Calculated properties

Q: What does r²SCAN give for the barium palladium indium silicide BaPd2InSi (P4/nmm, no. 129)?
A: The position of the reflectivity dip is 650 nm and the R at the reflectance dip is 60 %.

Task: estimate the r²SCAN result for ScHf3Zr3 (P63/m).
Answer: position of the reflectivity dip 740 nm and R at the reflectance dip 55 %

Q: What does r²SCAN+rVV10 give for Ag3Te2Cl2 (C2/m, no. 12)?
A: The position of the reflectivity dip is 550 nm and the R at the reflectance dip is 18 %.

Q: What does r²SCAN give for BaSr2Au2 intermetallic (P4/mbm, no. 127)?
A: The position of the reflectivity dip is 440 nm and the R at the reflectance dip is 37 %.